With r2SCAN+SOC, we obtain for neutral N(i) in Ba3SrAu4 (space group Im-3m) (32-atom cell) a density of states within about 0.4 eV of the Fermi energy of 0.612 states/eV per atom.
Calculations on Au substituting for Ag in AgInSe2 (space group R-3m) (1 in 7) with DFT (r2SCAN) yield a density of states within about 0.4 eV of the Fermi energy of 0.313 states/eV per atom.
Calculations on Br(S) in HgFeC4N4S4 (space group I-4) (1 in 8) with DFT (r2SCAN) yield a density of states within about 0.4 eV of the Fermi energy of 0.176 states/eV per atom, a spin polarisation near the Fermi level of -91.45 %, a total magnetic moment per cell of 7 Bohr magnetons and a maximum local spin moment of 3.289 Bohr magnetons.
Calculations on Zn substituting for In in Pd7In (space group Fm-3m) (1 in 4) with DFT (r2SCAN) yield a density of states within about 0.4 eV of the Fermi energy of 1.150 states/eV per atom.
Calculations on Zn(Ni) in Ni4CuIn (space group F-43m) (1 in 16) with HSEsol (remark: not the ground state; doubtful) yield a density of states within about 0.4 eV of the Fermi energy of 0.571 states/eV per atom.
With DFT (PBEsol), we obtain for Co(Ru) (site 4 of 9) in Ru9Ir5 (space group P3m1) (11.1% Co) a density of states within about 0.4 eV of the Fermi energy of 0.922 states/eV per atom, a spin polarisation near the Fermi level of -1.12 % and a maximum local spin moment of 1.389 Bohr magnetons.
Calculations on BaPtZn (space group P6_3/mmc) with DFT (r2SCAN) yield a density of states within about 0.4 eV of the Fermi energy of 0.417 states/eV per atom.
With DFT (r2SCAN), we obtain for Zn2Sn2PBi2Sb (space group P1) a density of states within about 0.4 eV of the Fermi energy of 0.053 states/eV per atom.
With hybrid DFT (HSE06), we obtain for Ti9GeTe17 (space group R3m) a density of states within about 0.4 eV of the Fermi energy of 0.282 states/eV per atom.
With DFT (PBEsol), we obtain for neutral B(i) in Pt5ZnAs (space group P4/mmm) (28-atom cell) a density of states within about 0.4 eV of the Fermi energy of 0.272 states/eV per atom.
Calculations on Li substituting for Mg (4-fold site) in Mg2Ge (space group P31m) (1 in 18) with DFT (PBEsol) yield a density of states within about 0.4 eV of the Fermi energy of 0.251 states/eV per atom.
With HSE12, we obtain for neutral V(Ba) in BaRhCu2 (space group R3m) (32-atom cell) (remark: doubtful: the average over energy may be far from the value at the Fermi level itself, and can even change the other way) a density of states within about 0.4 eV of the Fermi energy of 0.353 states/eV per atom.
With DFT (r2SCAN), we obtain for neutral Vac(N) (next to 4 Hf, 1 Nb and 1 V) in Hf2NbVN4 (space group Cm) (32-atom cell) a density of states within about 0.4 eV of the Fermi energy of 0.290 states/eV per atom.
Calculations on Ag(Rh) (site 2 of 3) in IrRh5Pt4 (space group P4/mmm) (20% Ag) with DFT (PBEsol) yield a density of states within about 0.4 eV of the Fermi energy of 1.284 states/eV per atom.
With r2SCAN+SOC, we obtain for MgY4Zn2Al (space group R-3m) a density of states within about 0.4 eV of the Fermi energy of 0.761 states/eV per atom.
Calculations on a neutral Zr vacancy (13-fold site) in Zr6RuTe2 (space group P31m) (27-atom cell) with HISS yield a density of states within about 0.4 eV of the Fermi energy of 0.592 states/eV per atom.